Calculated properties

According to ωB97M-V//ωB97X-D3(BJ), gaseous RhI4 (name: rhodium tetraiodide) (remark: a ground state's spin is unsure) has an I-centred 5p character of the orbital holding the additional electron in the structurally relaxed anion of 50 %, a Rh-centred 4d character of the orbital holding the additional electron in the structurally relaxed anion of 49 % and an RMS radius of the excess-electron orbital in the relaxed anion of 2.2 angstrom.
At the HSE06 (partly with r²SCAN force constants) + T-matrix and Boltzmann transport level, Ga(C) in carbon [No. 227] (1E20 defects/cc, defect charge -1, free-carrier scattering off) (remark: the same calculation in r2SCAN missed its lab check on dopants that give free carriers) shows a mode-averaged phonon-defect scattering rate at 4 THz with only the interatomic force constants (IFCs) perturbed of 0.097 ns⁻¹, a mode-averaged phonon-defect scattering rate at 6 THz with only the interatomic force constants (IFCs) perturbed of 0.51 ns⁻¹, a mode-averaged phonon-defect scattering rate at 8 THz with only the interatomic force constants (IFCs) perturbed of 1.8 ns⁻¹, a mode-averaged phonon-defect scattering rate at 12 THz with only the interatomic force constants (IFCs) perturbed of 14 ns⁻¹, a mode-averaged phonon-defect scattering rate at 16 THz with only the interatomic force constants (IFCs) perturbed of 120 ns⁻¹ and a mode-averaged phonon-defect scattering rate at 24 THz with only the interatomic force constants (IFCs) perturbed of 84 ns⁻¹.
At the DD-RSH-CAM level, Pb(W) in 2H-tungsten(IV) sulfide shows a q_min (lowest stable charge state) of -2 e.
At the DD-PBE0 level, F on O's site in amorphous In-Ga-Zn oxide (In:Ga:Zn = 1:4:1) (at an O site originally bonded to Ga at 1.85 Å, Ga at 1.90 Å, Ga at 2.13 Å, Zn at 2.20 Å) (remark: a learned potential made the glass; not checked against measurements; one site in one model) shows a reaction energy for filling the oxygen vacancy with ½F2 (charge state 0 → +1, Fermi level at the CBM, negative if favorable) of -3.90 eV and a reaction energy for filling the oxygen vacancy with ½F2 (charge state +2 → +1, Fermi level at the CBM, negative if favorable) of -5.01 eV.
At the rev-vdW-DF2 level, HN(CH3)2 adsorbed on Ni-terminated δ-Ni2Si(100) (axes b < a < c) shows a ΔE_ZPE upon adsorption of 0.08 eV, a q_ads (Bader) of 0.12 e, a work function change upon adsorption at one adsorbate per 1.05 nm² of -1.05 eV and a highest harmonic wavenumber of the adsorbate of 3351 cm⁻¹.
At the transition-state theory on optB88-vdW//r²SCAN+rVV10 level, the reaction O-[C4H12NSi]* + MoO2Cl2 → O-MoOCl2(O[C4H12NSi])* at a full inhibitor layer of bis(dimethylamino)dimethylsilane (bound by SiMe2(NMe2)2 + H* → SiC4H12N* + C2H7N; 3.1 per nm²) on amorphous Ta2O5 with 4.7 OH per nm² (1.27 nm² cell, gas at 10 Pa) (remark: not checked against measurements; one patch of a glass that a learned potential made; the product can fall back, so it assumes a further step that takes 1 s; the slab has a lower form; with estimated vibrations) shows a log10 of the net rate per site in s⁻¹ at 250 °C, for this reaction in the absence of competing ones of -14.0, a log10 of the net rate per site in s⁻¹ at 400 °C, for this reaction in the absence of competing ones of -13.3 and a log10 of the net rate per site in s⁻¹ at 550 °C, for this reaction in the absence of competing ones of -13.5.
At the PBEsol on r²SCAN geometries level, interstitial Mn in NiSi [Pnma] (remark: not checked against measurements; it pushes an atom of Ni off its site) shows an E_sol(Mn) vs. bulk Mn of 1.15 eV.
According to optB88-vdW//rev-vdW-DF2, the reaction cyclo[CH2CH2CH2CH2CH]* → cyclo[CH2CH2CH2CHCH]* + H* on Al/Ir-terminated IrAl(110) (remark: not checked against measurements) has a reaction energy E_rxn, non-interacting separate adsorbates of -0.66 eV.